Ru4Ir3 (P63/m) by r²SCAN -> volume per atom 13.8 Å3/atom
Sr2IrO5 (Pnma) by r²SCAN -> volume per atom 13.5 Å3/atom
In2SiTe (I-42d) by HSE06 -> volume per atom 31.9 Å3/atom
Nb9O21(AsO4) (C2) by r2SCAN+rVV10 -> volume per atom 13.4 Å3/atom